Crystal & Space group & Method & Computed E_g^SOC [eV] \\
\hline
tetragonal intermetallic Pt6ZnBi & #123 & r²SCAN & 0.00 \\
monoclinic CaBiAuSe3 (calcium bismuth gold selenide) & #11 & HSE & 0.00 \\
monoclinic Ca2Pt2In3Ge (calcium platinum indium germanide) & #8 & r²SCAN & 0.00 \\
orthorhombic La4SbP3 & #47 & HSE & 0.00 \\
rhombohedral intermetallic Nb2Fe3Ir & #166 & r²SCAN & 0.00 \\
orthorhombic intermetallic Ca3MgSn & #63 & r²SCAN & 0.00 \\
hexagonal Pd2SnTe (palladium tin telluride) & #187 & r²SCAN & 0.00 \\
tetragonal intermetallic ScTaCo2 & #123 & r²SCAN & 0.00 \\
tetragonal SrNi2Sb2 (strontium nickel antimonide) & #129 & r²SCAN & 0.00 \\
HfTaB4 & P6/mmm & r²SCAN & 0.00 \\
tetragonal La5InTe4 (lanthanum indium telluride) & #87 & HSE & 0.00 \\
rhombohedral GdHfN2 (gadolinium hafnium nitride) & #166 & r²SCAN & 0.00 \\
NiPt2Te4 & C2/m & HSE & 0.00 \\
monoclinic Ti3Ni2Pd2Sb4 (titanium nickel palladium antimonide) & #6 & HSE & 0.00 \\
hexagonal intermetallic Ti2Ta & #191 & r²SCAN & 0.00 \\
orthorhombic intermetallic Pt4Zn4Ga3 & #71 & r²SCAN & 0.00 \\